Calculated properties

At the PBEsol ΔSCF on r2SCAN+rVV10 geometries level, a surface Zr atom (bonded to 6 O, and to O of the adsorbate; 1.2 Å below the adsorbate-free surface's top heavy atom) beside intact adsorbed AlMe2(OiPr) on OH-terminated m-ZrO2(-111) (4.5 bridging OH nm⁻²) (adsorbed at a surface density of 0.75 × 10¹⁴ per cm²) (remark: its lab check passed, but had no case like this; a bond of the surface opens; less sure for a transition metal in a compound) shows a core-level Zr 3d5/2 binding-energy shift (relative to the substrate's own line) of 0.17 eV. According to RPBE//r2SCAN+rVV10, the reaction N-AlMeCl* + H → N-AlMe* + HCl (ligand's removal by a hydrogen atom; following N-H* + AlMe2Cl → N-AlMeCl* + CH4; the grafted Al is bonded to one N and one NH2 of the surface) on AlN(10-10), with one NH2 on each top Al and one H on each top N (0.93 nm² cell) (remark: not checked against measurements; includes a rearrangement after desorption) has a desorption energy of the gaseous product of -0.66 eV. According to r2SCAN on HSE06 geometries, a F–Al defect pair (F(O)–Al(Hf)) in ordered Hf0.5Zr0.5O2 [Pc, monoclinic] (polar orthorhombic phase, Hf and Zr in alternate (001) planes, charge -1, spin 1/2, on the O site with 2 Hf and 1 Zr at a mean 2.11 Å, about C1 symmetry, nucleus: Zr with 6 O at 2.05 to 2.25 Å and 1 F at 2.56 Å, with the most spin) (remark: not checked against measurements) has a quadrupole coupling eQVzz/h of ⁹¹Zr of -55.9 MHz. According to DD-r2SCAN, Si on Hf's site next to Ti on Hf's site in monoclinic HfO2 [P21/c] (in its lowest form at each charge) (remark: the supercell may bias an open shell's anisotropy; not checked against measurements) has a lowest principal value of the elastic dipole (positive if it expands the crystal) (charge -1, Fermi level at the valence band top) of -9.9 eV, a middle principal value of the elastic dipole (positive if it expands the crystal) (charge -1, Fermi level at the valence band top) of -1.3 eV and a highest principal value of the elastic dipole (positive if it expands the crystal) (charge -1, Fermi level at the valence band top) of 6.4 eV. According to HSE06 hybrid DFT, Ba replacing Ta in orthorhombic tritantalum pentanitride (4c Wyckoff site, 6 N neighbors at an average of 2.08 Å, chemical potentials referenced to the elemental phases (Δμi = 0)) (remark: a hybrid suits this metal reservoir poorly; not checked against measurements) has a formation energy with Fermi level in mid gap of 6.24 eV, a most stable charge with Fermi level in mid gap of 1 e, a formation energy with Fermi level at valence band top (charge +1) of 5.10 eV and a formation energy with Fermi level at valence band top (charge -3) of 10.50 eV. At the RPBE on r2SCAN geometries level, Cr replacing Nb in niobium diboride (NbB2) [P6/mmm, hexagonal] (remark: not checked against measurements) shows a solution energy (against bulk Cr and bulk Nb) of 1.28 eV. According to PBEsol on HSE06 geometries, F on O's site next to Si on La's site in hexagonal La2O3 [P-3m1] (charge +1, spin 1/2, on the O site with 6 La at a mean 2.73 Å, about C1 symmetry, nucleus: La with 7 O at 2.32 to 2.88 Å, 3.76 Å from the atom with the most spin) (remark: hardly checked against measurements for such a metal; this charge is never the stable one; the cell is far too small for this state; the orbital term is left out, and may be large; the isotropic part lacks core polarization) has an isotropic ¹³⁹La hyperfine coupling a of 64.7 MHz and an axial ¹³⁹La hyperfine coupling b (A∥ = a + 2b) of 5.56 MHz. At the HSE06 hybrid DFT level, K replacing Al in ordered In0.5Al0.5P [P-4m2, tetragonal] shows a transition level above valence band (-1/-2) of 1.09 eV and a transition level below conduction band (-1/-2) of 1.18 eV. According to r2SCAN on HSE06 geometries, Co replacing Ge in rutile germanium oxide (charge 0, spin 1/2, about D2h symmetry, nucleus: O with 3 Ge at 1.87 to 1.91 Å, 3.35 Å from the atom with the most spin, mean of 4 alike) (remark: in a test radical the isotropic part was over 25% off the all-electron value) has an isotropic ¹⁷O hyperfine coupling a of -0.39 MHz and an axial ¹⁷O hyperfine coupling b (A∥ = a + 2b) of -0.69 MHz. According to r2SCAN meta-GGA, an In atom (bonded to 6 O at 2.10 to 2.32 Å) in amorphous In-Ga-Zn oxide (In:Ga:Zn = 1:1:2) (defect-free, quenched sample 8) (remark: such values missed their lab check, which had only other elements; a learned potential made the glass) has a quadrupole coupling C_Q of ¹¹⁵In of -129 MHz and a field-gradient asymmetry η of 0.73. At the transition-state theory on RPBE//r2SCAN+rVV10 level, the reaction O-GaMe2* + N2O → O-GaMe(OMe)* + N2 (oxidant's insertion; following O-H* + GaMe3 → O-GaMe2* + CH4; the grafted Ga is bonded to one O and one OH of the surface) on α-cristobalite SiO2(101) with 4.9 single silanols per nm² (1.63 nm² cell) (remark: not checked against measurements) shows a log10 of the rate of crossing the barrier in s⁻¹ (from the gas at 1 Torr, per free site, 100 °C) of -26.3, a log10 of the rate of crossing the barrier in s⁻¹ (from the gas at 1 Torr, per free site, 200 °C) of -20.1, a log10 of the rate of crossing the barrier in s⁻¹ (from the gas at 1 Torr, per free site, 300 °C) of -16.0 and a log10 of the rate of crossing the barrier in s⁻¹ (from the gas at 1 Torr, per free site, 400 °C) of -13.1. According to ωB97M-V/SMD//B3LYP-D4 with 12 explicit outer waters plus a DLPNO-CCSD(T) correction found without them, the aqueous equilibrium [Au(C2HO4)(H2O)3]²⁺ ⇌ [Au(C2O4)(H2O)2]⁺ + H2O + H⁺ (ligand, in any protonation state: oxalate) (remark: the same calculation in ωB97M-V/SMD missed its lab check; the method's mean absolute error on like measurements is 1.9 log units; a species may have a lower form) has a pKa at 25 °C of -8.8. At the RPBE//rev-vdW-DF2 level, *Rh(CH2CHCH2)2 + *O → *Rh(CH2CHCH2) + *CH2CH(CH2)O on Rh(100) (remark: only an estimate, as no saddle converged) shows an activation barrier from the separately adsorbed reactants of 1.07 eV. At the r2SCAN+rVV10 level, hexafluorobutadiene adsorbed on Si(100)-(2×1), with one F on each dimer atom (molecularly adsorbed at 0.85 per nm²) (remark: at best metastable, as a reacted form is lower in r2SCAN+rVV10) shows a shortest nonbonded distance from adsorbate F to surface F of 2.70 Å and a largest change in C-F bond length on adsorption of 0.014 Å. According to r2SCAN+rVV10 on rescaled rev-vdW-DF2 geometries, subsurface oxygen occupying an interstitial position in Pd(111) (3 O adatoms per cell (5.0 nm⁻²), the most weakly bound one moved to its preferred site between 2.15 and 4.3 Å deep while the rest remain adsorbed) (remark: the same calculation in rev-vdW-DF2 missed its lab check on pure metals) has an energy relative to O on the surface of 1.74 eV. At the rev-vdW-DF2 level, the reaction SiH(CH3)3* → Si(CH3)3* + H* on Mo(110) precovered with 5.3 Br per nm² (1.12 nm² cell) (remark: this method missed its lab check on clean surfaces' barriers; the layer rearranges into a higher form than its reference, and a lower one may exist; the clean surface's value is doubtful; it binds differently on the clean surface) shows an energy of the transition state less that on the clean surface, both relative to the gas of -0.04 eV.